Computed values

IrAuS2 [R-3m, rhombohedral]
functional: DFT-r2SCAN
formation energy per atom: -0.4 eV per atom

SnMn2CaO6 [R3, rhombohedral]
functional: r2SCAN+U
formation energy per atom: -2.3 eV per atom

double perovskite UMgBa2O6
functional: DFT-r2SCAN
formation energy per atom: -3.3 eV per atom
lab value: formation enthalpy = -3245.9 kJ/mol (298.15 K)

Cs2DyCl5 [Pnma]
functional: r2SCAN+rVV10
formation energy per atom: -2.6 eV per atom

MoNa3N3 [Cc, monoclinic]
functional: DFT-r2SCAN
formation energy per atom: -0.5 eV per atom

V3Ca2O8 [P6_3, hexagonal]
functional: r2SCAN+U
formation energy per atom: -2.7 eV per atom

BiLuBa2O6 [R-3, rhombohedral]
functional: DFT-r2SCAN
formation energy per atom: -2.7 eV per atom

V6Fe4Mg3O24 [P-1, triclinic]
functional: r2SCAN+U
formation energy per atom: -2.3 eV per atom